According to PET-OMAD-S (machine-learned potential), a neutral Se-on-Ge antisite in GeSb2Se4 (R3m) (28-atom cell, from the pure elements) (remark: doubtful: it includes the strain energy of another functional's geometry) has a formation energy of 1.07 eV.
According to MACE-MPA-0 (machine-learned potential), a neutral Ni vacancy in Ti2MoNi (Fm-3m) (32-atom cell, from the pure elements) has a formation energy of 2.74 eV.
At the GGA-PBE level, neutral V$_\text{Si}$ in scheelite-type ZrSiO$_{4}$ (24-atom simulation cell, with respect to the elemental phases) shows a formation energy of 13.22 eV.
According to PET-OMAD-S (machine-learned potential), a neutral Pd vacancy in Ag2PdO2 (Immm) (35-atom cell, from the pure elements) has a formation energy of 0.86 eV.
According to GGA-PBEsol, neutral V$_\text{Sc}$ in AlAg$_{2}$Sc (Fm-3m, no. 225) (32-atom simulation cell, with respect to the elemental phases) has a formation energy of 1.69 eV.
At the PBE+D3(BJ) level, neutral V$_\text{Zn}$ in ordered Mg$_{0.5}$Zn$_{0.5}$O (P3m1, no. 156) (36-atom simulation cell, with respect to the elemental phases) (remark: doubtful: it includes the strain energy of another functional's geometry) shows a formation energy of 6.21 eV.
According to WC, neutral V$_\text{Si}$ (site 1 of 6) in ordered Zr$_{0.25}$Ti$_{0.75}$Si$_{2}$ (Cm, no. 8) (24-atom simulation cell, with respect to the elemental phases) (remark: doubtful: it includes the strain energy of another functional's geometry) has a formation energy of 1.37 eV.
At the WC level, neutral V$_\text{O}$ (site 4 of 4) in WHfO$_{4}$ (P2$_{1}$, no. 4) (24-atom simulation cell, with respect to the elemental phases) (remark: doubtful: it includes the strain energy of another functional's geometry) shows a formation energy of 5.76 eV.
According to GGA-PBEsol, neutral V$_\text{Zn}$ (site 1 of 4) in ordered Mg$_{0.2}$Zn$_{0.8}$O (R3m, no. 160) (30-atom simulation cell, with respect to the elemental phases) has a formation energy of 5.52 eV.
At the PBE+D3(BJ) level, neutral H$_\text{i}$ in PtTiSSe$_{3}$ (P3m1, no. 156) (24-atom simulation cell, with respect to the elemental phases) shows a formation energy of 0.49 eV.
At the vdW-DF-C09 level, a neutral Cu interstitial in Zr3Ge3N8 (C2) (28-atom cell, from the pure elements) (remark: doubtful: it includes the strain energy of another functional's geometry) shows a formation energy of 1.94 eV.
According to optB88-vdW, neutral Si$_\text{Ge}$ (site 2 of 4) in Si$_{8}$CGe$_{7}$ (P1, no. 1) (32-atom simulation cell, with respect to the elemental phases) (remark: doubtful: it includes the strain energy of another functional's geometry) has a formation energy of -0.13 eV.
According to r²SCAN, neutral Si$_\text{C}$ in CSi$_{5}$N$_{8}$ (I-4, no. 82) (56-atom simulation cell, with respect to the elemental phases) (remark: doubtful: it includes the strain energy of another functional's geometry) has a formation energy of -5.90 eV.
At the WC level, neutral V$_\text{Nb}$ in Nb$_{4}$GaSe$_{8}$ (F-43m, no. 216) (26-atom simulation cell, with respect to the elemental phases) (remark: doubtful: it includes the strain energy of another functional's geometry) shows a formation energy of 3.17 eV.
According to MACE-MPA-0 (machine-learned potential), neutral Co$_\text{Ta}$ in ordered Ta$_{0.5}$Nb$_{0.5}$Co$_{2}$ (F-43m, no. 216) (24-atom simulation cell, with respect to the elemental phases) has a formation energy of 0.63 eV.
At the GGA-PBE level, neutral N$_\text{B}$ in wurtzite BN (N-rich limit, 36-atom supercell) shows a formation energy of 7.21 eV.
According to PET-OMat-S (machine-learned potential), neutral V$_\text{N}$ in Zr$_{3}$N$_{4}$ (I4$_{1}$/amd, no. 141) (N-rich limit, 28-atom supercell) has a formation energy of 3.34 eV.
According to SevenNet-0 (machine-learned potential), neutral V$_\text{Sr}$ in C15 Rh$_{2}$Sr (Sr-rich limit, 24-atom supercell) has a formation energy of 2.70 eV.
According to PET-OMAD-S (machine-learned potential), neutral Se$_\text{Te}$ in Pt$_{3}$TeSe$_{5}$ (P3m1, no. 156) (36-atom simulation cell, with respect to the elemental phases) (remark: doubtful: it includes the strain energy of another functional's geometry) has a formation energy of -0.17 eV.
At the GGA-PBE level, neutral H$_\text{i}$ in PtCoSi$_{2}$ (Pmn2$_{1}$, no. 31) (32-atom simulation cell, with respect to the elemental phases) (remark: doubtful: it includes the strain energy of another functional's geometry) shows a formation energy of 0.65 eV.
At the PBE+D3 level, neutral V$_\text{O}$ (next to 1 Ga and 2 Si) in Al$_{2}$Ga$_{2}$SiO$_{8}$ (C2/m, no. 12) (26-atom simulation cell, with respect to the elemental phases) (remark: doubtful: it includes the strain energy of another functional's geometry) shows a formation energy of 4.27 eV.
According to GGA-PBE, neutral V$_\text{Te}$ in rock-salt PbTe (Te-rich limit, 32-atom supercell) has a formation energy of 1.97 eV.
According to GGA-PBEsol, neutral O$_\text{i}$ in Hf$_{5}$C$_{4}$N (R-3m, no. 166) (30-atom simulation cell, with respect to the elemental phases) has a formation energy of 0.92 eV.
At the r²SCAN level, neutral V$_\text{S}$ (2-fold site) in NaS$_{2}$ (I-42d, no. 122) (Na-rich limit, 24-atom supercell) (remark: doubtful: it includes the strain energy of another functional's geometry) shows a formation energy of -0.44 eV.
At the PBE+D3(BJ) level, neutral V$_\text{S}$ in ordered PtS$_{0.5}$Se$_{1.5}$ (Cm, no. 8) (36-atom simulation cell, with respect to the elemental phases) shows a formation energy of 2.18 eV.
At the AM05 level, neutral V$_\text{B}$ (site 1 of 4) in NbTi$_{3}$B$_{4}$ (Pm, no. 6) (-2.4% biaxial epitaxial strain on (010) (ordered-phase indexing), 32-atom simulation cell, elemental phases as reference) (remark: doubtful: it includes the strain energy of another functional's geometry) shows a formation energy of 3.43 eV.
At the PW91 level, neutral V$_\text{Cl}$ in MgCl$_{2}$ (P4$_{2}$/mnm, no. 136) (-1% biaxial (001) strain, 24-atom supercell, Mg-rich conditions) (remark: doubtful: it includes the strain energy of another functional's geometry) shows a formation energy of 1.83 eV.
At the MACE-MPA-0 (machine-learned potential) level, neutral Bi$_\text{Sb}$ (site 2 of 3) in BiSb$_{3}$Te$_{6}$ (Cm, no. 8) (30-atom simulation cell, with respect to the elemental phases) (remark: doubtful: it includes the strain energy of another functional's geometry) shows a formation energy of -0.16 eV.
At the SevenNet-l3i5+D3(BJ) (machine-learned potential) level, neutral V$_\text{Se}$ in SiSe$_{2}$ (Ibam, no. 72) (Si-rich limit, 48-atom supercell) shows a formation energy of 1.66 eV.
At the GGA-PBEsol level, a neutral Pt vacancy (12-fold site) in Pt5InP (P4/mmm) (28-atom cell, from the pure elements) shows a formation energy of 0.73 eV.
According to LDA, neutral V$_\text{Ga}$ in 3C-GaP (Ga-rich limit, 32-atom supercell) (remark: doubtful: it includes the strain energy of another functional's geometry) has a formation energy of 4.48 eV.
At the MACE-MPA-0 (machine-learned potential) level, neutral V$_\text{N}$ (next to 2 Ge and 1 Si) in ordered Ge$_{1.5}$Si$_{1.5}$N$_{4}$ (P-6, no. 174) (28-atom simulation cell, with respect to the elemental phases) shows a formation energy of 2.83 eV.